DFT results

diamond cubic Si (Fd-3m), Ge on Si's site next to a vacancy of Si, charge +1, spin 1/2, about Cs symmetry, nucleus: Si with 3 Si at 2.34 Å, with the most spin | DD-PBE0 on HSE06 geometries (remark: sensitive to the k-mesh) | net spin on the atom (in its Voronoi cell): 0.483 electrons
alpha-quartz silica, $\mathrm{F_{i}}$-$\mathrm{P_{Si}}$ complex, charge +1, spin 1/2, about C1 symmetry, nucleus: Si with 4 O at 1.59 to 1.68 Å, 1.68 Å from the atom with the most spin | DD-PBE0 on HSE06 geometries (remark: HSE06, which gave the structure, may spread the hole too far) | net spin on the atom (in its Voronoi cell): -0.002 electrons
4H-silicon carbide, $\mathrm{N_{i}}$-$\mathrm{N_{C}}$ complex, 4H polytype, charge +1, spin 1/2, on the quasi-cubic site of C, about Cs symmetry, nucleus: Si with 2 N at 1.67 to 1.85 Å and 2 C at 1.86 Å, 2.45 Å from the atom with the most spin | DD-PBE0 on HSE06 geometries | net spin on the atom (in its Voronoi cell): 0.031 electrons
monoclinic HfO2 (P21/c), interstitial Ru, charge +3, spin 1/2, about Ci symmetry, nucleus: Ru with 6 O at 1.98 to 2.18 Å and 2 Hf at 2.58 Å, part of the defect and with the most spin | PBEsol on HSE06 geometries | net spin on the atom (in its Voronoi cell): 0.701 electrons
β-Si3N4 (P63/m), Fe on Si's site, charge +1, spin 5/2, about Cs symmetry, nucleus: Si with 4 N at 1.72 to 1.74 Å, 3.03 Å from the atom with the most spin, mean of 4 alike | DD-PBE0 on HSE06 geometries (remark: a state with opposed spins is lower; not HSE06's ground state) | net spin on the atom (in its Voronoi cell): 0.015 electrons
rutile tin dioxide (P4$_2$/mnm), $\mathrm{Al_{Sn}}$, charge 0, spin 1/2, about C2v symmetry, nucleus: Sn with 6 O at 2.06 to 2.09 Å, 4.14 Å from the atom with the most spin, mean of 4 alike | PBEsol on HSE06 geometries | net spin on the atom (in its Voronoi cell): -0.001 electrons
wurtzite GaN (P63mc), interstitial N next to interstitial N, charge +1, spin 1/2, about C1 symmetry, nucleus: Ga with 4 N at 1.85 to 2.01 Å and 2 Ga at 2.72 to 2.73 Å, 1.85 Å from the atom with the most spin | r²SCAN on HSE06 geometries | net spin on the atom (in its Voronoi cell): 0.007 electrons
hafnium silicate (HfSiO$_4$) (I4$_1$/amd), $\mathrm{Si_{Hf}}$, charge -1, spin 1/2, about C1 symmetry, nucleus: Si with 3 O at 1.74 to 1.78 Å, part of the defect and with the most spin | DD-PBE0 on HSE06 geometries | net spin on the atom (in its Voronoi cell): 0.620 electrons
zinc-blende SiGe (F-43m), $\mathrm{Fe_{i}}$, an ordered alloy, charge 0, spin 1, about Td symmetry, nucleus: Fe with 4 Si at 2.41 to 2.42 Å and 6 Ge at 2.80 to 2.81 Å, part of the defect and with the most spin | DD-PBE0 on HSE06 geometries | net spin on the atom (in its Voronoi cell): 2.099 electrons
HZO (HfZrO$_4$) (Pc), $\mathrm{Sb_{Hf}}$, polar orthorhombic phase, Hf and Zr in alternate (001) planes, charge -2, spin 1/2, about C1 symmetry, nucleus: Zr with 7 O at 2.13 to 2.35 Å, with the most spin | HSE (remark: this charge is never the stable one; a lower, rearranged state exists) | net spin on the atom (in its Voronoi cell): 0.294 electrons | net s spin on the atom (in its PAW sphere): 0.024 electrons | net d spin on the atom (in its PAW sphere): 0.213 electrons | net f spin on the atom (in its PAW sphere): 0.001 electrons
zinc-blende gallium arsenide (F-43m), $\mathrm{Va_{As}}$, charge +2, spin 1/2, about C3v symmetry, nucleus: Ga with 4 As at 2.45 to 2.46 Å, 7.83 Å from the atom with the most spin, mean of 6 alike | HSE (remark: this charge is never the stable one) | net spin on the atom (in its Voronoi cell): 0.002 electrons | net s spin on the atom (in its PAW sphere): 0.001 electrons | net p spin on the atom (in its PAW sphere): 0.001 electrons
diamond (carbon), $\mathrm{Cu_{C}}$, charge -2, spin 1/2, about Cs symmetry, nucleus: C with 4 C at 1.52 to 1.55 Å, 3.88 Å from the atom with the most spin | r²SCAN on HSE06 geometries | net spin on the atom (in its Voronoi cell): 0.008 electrons